DFT results

r²SCAN predicts that Ru$_{2}$WV [P4/mmm] has an interband contribution to ε$_{2}$ at 0.5 eV of 31, an interband contribution to ε$_{2}$ at 0.75 eV of 34, an interband contribution to ε$_{2}$ at 1 eV of 50, an interband contribution to ε$_{2}$ at 1.25 eV of 66, an interband contribution to ε$_{2}$ at 1.5 eV of 53 and an interband contribution to ε$_{2}$ at 2 eV of 38.